First-principles data

| Compound | System | Method | Remark | Result |
|---|---|---|---|---|
| glassy InGaZnO$_{4}$ | O atom (bonded to 1 Ga and 3 Zn; 3.96 Å from the defect) at an O vacancy holding one H (charge -1; as H on metal; the missing O was bonded to 3 In and 1 Ga; nearest metals In at 1.6 Å, In at 1.8 Å, In at 2.2 Å, Zn at 3.5 Å and Ga at 3.6 Å) | HSE06 on r²SCAN geometries | such values missed their lab check; a learned potential made the glass; metals trap two of the electrons, and in HSE06 such forms are almost never as stable as charge +1 | quadrupole coupling C_Q of ¹⁷O 1.04 MHz |
| bare Cu(111) | ordered monolayer of the thiol C6HF5S (R-SH → RS* + ½ H2, R = pentafluorophenyl), 3.64 molecules per nm², 2 per cell | r²SCAN+rVV10 on rev-vdW-DF2 geometries | not checked against measurements; without the metal adatoms that real thiolates bind | reaction energy per molecule (from the uncoated surface and the gas, negative if favourable) -1.67 eV |
| clean NiSi(010) surface (indexed in Pnma with b as the shortest axis) | surface Si atom (bonded to 4 Ni and Si, and to C of the adsorbate; level with the adsorbate-free surface's top heavy atom; one of 3 alike) beside intact adsorbed benzene, at a coverage of 0.89/nm² | r²SCAN+rVV10 | the thin slab distorts; the surface is metastable, as it has a lower form | shortest bond length Si-Ni 2.25 Å; longest bond length Si-Ni 2.40 Å; bond length Si-Si 2.47 Å; bond length Si-C (to the adsorbate) 2.12 Å |
| F-substituted Cl:Si(100)-(2×1) (5.1 F/nm² replacing Cl, originally one Cl per dimer atom) | recoil ejection of F from the surface, T = 0 K, cell area A = 1.18 nm², E$_{recoil}$ = 6.879 eV, outward and ⊥ surface, F bound to 1 surface Si, height −0.42 Å relative to the topmost atom, single trajectory | r²SCAN molecular dynamics | - | gain in potential energy (at 6.75 fs) 1.65 eV; gain in potential energy (at 14.92 fs) 3.37 eV; gain in potential energy (at 25.41 fs) 4.60 eV; gain in potential energy (at 36.51 fs) 5.34 eV; gain in potential energy (at 52.93 fs) 5.82 eV |